Computed values

## SiO2/Si(001) stack (structure 4), O atom (bonded to 2 Si at 1.61 Å with an angle of 142°; 2.5 Å into the amorphous SiO2 from the interface) in a stack
hybrid DFT (HSE06) results
remark: one small model of the interface
IAO-derived net atomic charge q(O) in the ground state: -0.93 e